At the GGA-PBEsol level, Ca2FeSnO6 in #123 shows a density of 4.933 g/cm³, a mean distance to the nearest neighbour of 2.038 Å, a lattice constant a of 3.913 Å, a lattice constant c of 7.710 Å and a mean distance from the Ca site to its 12 nearest neighbours of 2.757 Å.